Calculated properties

Within r2SCAN+rVV10, the reaction CH3* → CH2* + H* (decomposition of an adsorbed fragment; the group's H moves to a surface Al atom that is two bonds from its site, and its C atom bonds to a surface As atom that is bonded to its site) at two bonded surface atoms (Al-CH3 and As-H) on otherwise clean AlAs(110) (1.36 nm² cell) is found to have a length of the new H-Al bond in the product of 1.59 Å and a length of the new C-As bond in the product of 1.99 Å. An N atom (in C6H18N3Ti; bonded to 2 C and Ti, and to Pt of the surface; one of 2 alike) of the adsorbed product of the step Ti(NMe2)4 → Ti(NMe2)3* + NMe2* on adsorbate-free Pt(111) (surface coverage 0.94 nm⁻²) was studied in PBEsol ΔSCF on r2SCAN+rVV10 geometries (remark: not checked against measurements; the program warned about the relaxation's electronic state; the product may have lower forms), where its core-level N 1s binding-energy shift (relative to N bonded to 2 C and Ti in gaseous Ti(NMe2)4, after adding the adsorbate-free surface's work function) equals 1.45 eV. An O atom (neighbours Ga at 1.86 Å (which has 4 O), Ga at 1.87 Å (3 O), Zn at 2.00 Å (4 O); 3.33 Å from the defect) at an O vacancy holding one H (charge 0; as H on metal; the missing O was bonded to 1 Ga and 2 Zn; nearest metals Zn at 1.7 Å, Ga at 1.8 Å, Zn at 2.1 Å, Zn at 3.1 Å and Zn at 3.2 Å) in amorphous mixed oxide of indium, gallium and zinc in the atomic proportions 1:1:4 was studied in HSE06 on r2SCAN geometries (remark: not checked against measurements; a learned potential made the glass; it may ionize in a larger cell; this form is never the stable one in HSE06), where its isotropic ¹⁷O hyperfine coupling equals -62.8 MHz, its principal ¹⁷O hyperfine value (smallest in size) equals -50.0 MHz, its principal ¹⁷O hyperfine value (middle in size) equals -50.6 MHz and its principal ¹⁷O hyperfine value (largest in size) equals -87.7 MHz. Within r2SCAN ΔSCF on r2SCAN+rVV10 geometries, a Zn atom (in C6H18SbSi2Zn; bonded to Sb, and to O of the surface) of the adsorbed product of the step O-ZnCl* + Sb(SiMe3)3 → O-Zn(Sb(SiMe3)2)* + SiMe3Cl (earlier: ZnCl2 binds at O-H and loses Cl as HCl) on α-cristobalite SiO2(101) with 4.9 single silanols per nm² (coverage 0.61 per nm²) (remark: not checked against measurements; the product may have lower forms) is found to have an initial-state part of the Zn 2p3/2 shift (relative to Zn bonded to 2 Cl in gaseous ZnCl2) of -1.36 eV. Within DD-r2SCAN, N on O's site next to a vacancy of Sc in cubic Sc2O3 (Ia-3) (in its lowest form at each charge) (remark: not checked against measurements) is found to have a lowest principal value of the elastic dipole (positive if it expands the crystal) (charge +4, Fermi level at the valence band top) of 6.5 eV, a middle principal value of the elastic dipole (positive if it expands the crystal) (charge +4, Fermi level at the valence band top) of 12.5 eV and a highest principal value of the elastic dipole (positive if it expands the crystal) (charge +4, Fermi level at the valence band top) of 19.3 eV. the gas-phase dissociative electron attachment e⁻ + S(NMe2)2 → S(NMe2)⁻ + NMe2 was studied in B2GP-PLYP-D3(BJ)//ωB97X-D3(BJ) (remark: not checked against measurements), where its thermochemical threshold energy at 0 K equals 0.90 eV. Within r2SCAN + harmonic transition-state theory, a regular Si-O bond near the Al2O3/4H-SiC(0001) interface (0.0 Å into the amorphous Al2O3 from interface 1, the Si face, (0001), of 4H-SiC against Al2O3, total charge 0, reaction: Si-O + H2 → Si-H + H-O) (remark: one path at one site in one model; only H's modes are counted; no tunnelling; not checked against measurements) is found to have a kinetic isotope effect on the forward rate, hydrogen over deuterium (at 125 °C) of 1.7, a kinetic isotope effect on the forward rate, hydrogen over deuterium (at 400 °C) of 1.8, a kinetic isotope effect on the reverse rate, hydrogen over deuterium (at 125 °C) of 3.4 and a kinetic isotope effect on the reverse rate, hydrogen over deuterium (at 400 °C) of 2.4. C on Si's site next to In on Si's site in diamond cubic Si (Fd-3m) (charge 0, spin 1/2, about Cs symmetry) was studied in DD-PBE0 on HSE06 geometries (remark: the cell is far too small for this state), where its net spin on all the C atoms equals 0.01 electrons, its net spin on all the In atoms equals 0.05 electrons and its net spin on all the Si atoms equals 0.94 electrons.